Compound	Space group	System	Functional	Remark	Result
free-standing 1T-PtS₂ monolayer with F at the S site	-	-	rev-vdW-DF2	-	charge state with the lowest formation energy at midgap EF 0.00 e
[Ga(C₄H₄O₅)(H₂O)₃]⁺ cation in water	-	octahedral, singlet, ligand bound by 1 alcohol OH and 2 carboxyl O, protonated at coordinated alcohol O; ligand, in any protonation state: L-malate	ωB97M-V/SMD//B3LYP-D4 with no outer waters	-	orbital energy of the HOMO -10.439 eV; LUMO energy level (E_LUMO, potentially a diffuse state) 0.367 eV; continuum solvation energy -504.3 kJ/mol; dipole moment (origin at the center of mass) 22.89 D
reaction Mo((CH3)3CN)2(N(CH3)2)2* → Mo(CH3C(CH2)(CH3)N)((CH3)3CN)(N(CH3)2)2* + H* on Mo(110) precovered with 14.3 Zn per nm²	-	slab cell with a surface area of 1.75 nm²	rev-vdW-DF2	this method missed its lab check on clean surfaces' barriers; it binds differently on the clean surface	change in transition-state energy from the clean surface, with both energies relative to the gas 4.57 eV
bare Si(100), with buckled dimers (p(2×2))	-	AsH3 adsorbed, 1.18 nm² cell	HSE06-D3(BJ)//r2SCAN+rVV10	not checked against measurements	energy change on adsorption of the intact molecule (negative if bound) -1.19 eV
amorphous In-Zn oxide (In:Zn = 1:2)	-	O atom (neighbours Zn at 1.90 Å (which has 4 O), Zn at 1.91 Å (4 O), Zn at 1.93 Å (3 O); 3.62 Å from the defect) at an O vacancy holding one H (charge -1; as H on metal; the missing O was bonded to 1 In and 3 Zn; nearest metals In at 1.9 Å, Zn at 1.9 Å, Zn at 2.3 Å, Zn at 2.4 Å and Zn at 3.6 Å)	HSE06 ΔSCF on r2SCAN geometries	not checked against measurements; a learned potential made the glass; it may ionize in a larger cell; metals trap two of the electrons, and in HSE06 such forms are almost never as stable as charge +1; without the cell's charged background, about 0.2 eV higher per unit of positive charge	O 1s core-level shift (CLS) from the mean O binding energy in the pristine film -1.13 eV
(Mg, O)-codoped GaN in the layered hexagonal structure (buckling fixed at zero, 8.33% cation and 8.33% anion substitution, respectively)	-	0 GPa, Ga₄₄Mg₄N₄₄O₄ quasirandom supercell, single configuration	r2SCAN+rVV10	-	effective coordination number of gallium 3.6; average bond length of Ga 1.945 angstrom; effective coordination number of magnesium 4.3; average bond length of Mg 2.055 angstrom; effective coordination number of nitrogen 3.7; average bond length of N 1.953 angstrom
germanium interstitial in hydrogenated SiCN glass, 39 at.% hydrogen	-	q = 0, average of the lowest-energy sites of the cells	HSE06 on r2SCAN geometries	not checked against measurements; the glass is a bond-switching model	solution energy relative to a free Ge atom -2.45 eV
bare Ru(0001)	-	C atom (bonded to 3 H and C) of intact adsorbed BuOH, coverage 0.99 per nm²	r2SCAN ΔSCF on r2SCAN+rVV10 geometries	not checked against measurements	core-level C 1s binding-energy shift (relative to C bonded to 3 H and C in gaseous BuOH, after adding the adsorbate-free surface's work function) -0.94 eV; initial-state part of the C 1s shift (relative to C bonded to 3 H and C in gaseous BuOH, after adding the adsorbate-free surface's work function) 1.25 eV; final-state (screening) part of the C 1s shift (relative to C bonded to 3 H and C in gaseous BuOH, after adding the adsorbate-free surface's work function) -2.19 eV
SiH3OCH(CH3)2 adsorbed on Si-terminated C54-TiSi2(111)	-	-	detailed balance with unit sticking on r2SCAN+rVV10//rev-vdW-DF2	the same calculation in rev-vdW-DF2 missed its lab check on binding energies	log10(k_des/s⁻¹) at 200 °C 10.1; log10(k_des/s⁻¹) at 300 °C 11.4; log10(k_des/s⁻¹) at 400 °C 12.2
amorphous InGaZnO4 (cooled at 3 K/ps)	-	O atom (bonded to 1 Ga and 2 Zn; 3.88 Å from the defect) at an O vacancy holding one H (charge +1; as H on metal; the missing O was bonded to 1 Ga and 3 Zn; nearest metals Ga at 1.8 Å, Zn at 1.9 Å, Zn at 2.9 Å, Zn at 3.1 Å and Ga at 3.3 Å)	r²SCAN	such values missed their lab check; a learned potential made the glass; includes a lasting rearrangement of the glass	¹⁷O quadrupolar coupling constant C_Q 3.10 MHz; quadrupolar asymmetry 0.88
gas-phase dissociation GeMe2Br → GeMe2 + Br	-	-	ωB97M-V//ωB97X-D3(BJ)	not checked against measurements; a structure keeps a stray imaginary mode	ΔE_diss(0 K) 2.45 eV
COS adsorbed on bare NiAl(110)	-	coverage 1.08 per nm², intact	r2SCAN+rVV10	at best metastable, as a reacted form is lower in r2SCAN+rVV10	Bader charge on the adsorbate (net, positive for electron loss) -1.55 e; ΔWF on adsorption 0.16 eV
dehydrated a-SiO₂ (strained, exposed Si sites, 1.4 free OH nm⁻²)	-	Cl atom (bonded to Si of the surface) of reacted Si2Cl6 (split into Cl5Si2 (on O) and Cl (on Si)), θ = 0.69 nm⁻²	HSE06 ΔSCF on r2SCAN+rVV10 geometries	not checked against measurements; one small patch, and a learned potential made the glass; the surface is metastable, as it has a lower form; other products may be lower	chemical shift ΔEb of the chlorine 2p3/2 binding energy relative to chlorine bonded to silicon in Si₂Cl₆ vapour -0.54 eV
gas-phase DEA pathway of AuCl(PH₃) with AuCl⁻ as the ionic fragment and PH₃ as the neutral fragment	-	-	B2GP-PLYP-D3(BJ)//ωB97X-D3(BJ)	not checked against measurements	thermodynamic threshold (T = 0 K) 0.39 eV
gaseous ZnMe2(NHMe2)	-	name: (dimethylamine)dimethylzinc	ωB97X-D3(BJ)	-	vibrational zero-point energy 4.509 eV
O vacancy with added H near the amorphous SiO₂/amorphous InGaZnO₄ interface (model 2)	-	a-InGaZnO₄ side of interface 2, d = 6.4 Å	HSE	one site in one model; shallow levels aren't counted; the passivant doesn't stay bonded at the defect; includes a wider rearrangement of the stack	stable charge state across the a-InGaZnO₄ band gap 3 e
the gas-phase dissociative ionization e⁻ + GeCl(NMe2)2 → Ge(NMe2)2 + Cl⁺ + 2 e⁻	-	-	ωB97M-V//ωB97X-D3(BJ)	not checked against measurements	thermodynamic threshold (T = 0 K) 15.18 eV
GaAs (F-43m) with N replacing 3.12% of the As atoms (6.9×10²⁰ cm⁻³)	-	without spin-orbit coupling, periodic arrangement of neutral dopant atoms, undoped bulk r2SCAN cell dimensions	LAK on r2SCAN geometries	not checked against measurements; the conduction band edge is ill-defined	ΔEC on doping, lowest sublevel of the split edge -0.666 eV; spectral weight of the lowest level formed by splitting of the conduction band edge Ec 49 %; doping-induced shift of the second-lowest level of the split conduction band edge 0.198 eV; spectral weight of the second-lowest level of the split conduction band edge 41 %
Cu	Fm3̄m, no. 225	unsupported (100) film with a thickness of 0.72 nm, made, slab of 4 atomic layers, ordered Cl adlayer (7.8 atoms/nm²) on the top surface, 300 K, transport along [011]	PBEsol on rescaled r2SCAN geometries	not checked against measurements	G_ball/W 7.49 G₀/nm; ballistic conductance per unit cross-sectional area 0.814 ×10¹⁵ S/m²; (G_bal/A)/(G_bal/A)_bulk 0.688; CRTA conductivity divided by the bulk value at identical τ 0.459; ballistic conductance relative to the clean film along the same crystal direction 0.660
the gas-phase dissociative ionization e⁻ + TeH(SiH3) → Te(SiH3) + H⁺ + 2 e⁻	-	-	B2GP-PLYP-D3(BJ)//ωB97X-D3(BJ)	not checked against measurements	thermodynamic threshold (T = 0 K) 16.20 eV
GaAs	-	vacancy on the As sublattice, q = +3, without phonon-carrier scattering	r2SCAN + T-matrix and Boltzmann transport	this method missed its lab check on dopants that give free carriers; the defect's scattering is probably a little low; a lower structure may have been missed; this charge state may not be the stable one	critical defect density nc for a 10% loss of lattice thermal conductivity (LTC) at 300 K 3.6e+18 cm^-3; critical defect density nc for a 50% loss of lattice thermal conductivity (LTC) at 300 K 4.8e+19 cm^-3
amorphous indium gallium zinc oxide with an atomic ratio of In:Ga:Zn = 1:2:1	-	In atom (neighbours O at 2.08, 2.15, 2.17, 2.19, 2.21 and 2.28 Å; nearest metal Ga at 3.00 Å; 4.9 Å from the defect) at an O vacancy (charge +1; the missing O was bonded to 1 In, 1 Ga and 1 Zn; nearest metals Ga at 1.9 Å, In at 2.1 Å, Zn at 2.1 Å, Zn at 3.4 Å and Ga at 3.5 Å)	LAK on r2SCAN geometries	a learned potential made the glass; this form is never the stable one in HSE06	s-orbital spin population in the atom's PAW sphere 0.003 electrons; p-electron spin moment of the atom within its PAW sphere 0.003 electrons; d contribution to the atomic spin moment inside the PAW sphere 0.002 electrons
P42/nmc-phase ZrO₂ with 12.5% La and 6.25% Si cation substitution, compensated by vacancies on 3.12% of the O sites	-	0 GPa, Zr₂₆La₄Si₂O₆₂ quasirandom supercell, single configuration	r2SCAN+rVV10	the tetragonal cell is distorted, and is tetragonal only on average	effective coordination number of oxygen 3.1; average bond length of O 2.108 angstrom
amorphous indium gallium zinc oxide with an atomic ratio of In:Ga:Zn = 3:1:2	-	O atom (bonded to 3 In at 2.02 to 2.23 Å), defect-free quenched configuration #6	r²SCAN	such values missed their lab check; a learned potential made the glass	¹⁷O quadrupolar coupling constant C_Q 4.23 MHz; quadrupolar asymmetry 0.35